CeHfSi₂O₈ [I4̄m2, tetragonal] / HSE / theoretical least direct gap 3.72 eV
Ba₄IrO₇ [P1̄, triclinic] / r²SCAN / formation energy -2.3 eV per atom
Ta2C [P63mc], (10-10) surface / r²SCAN / work function 4.3 eV
TlBi7Sc8(BO3)16 [R-3] / r2SCANh / magnetic moment 0.0 μB per atom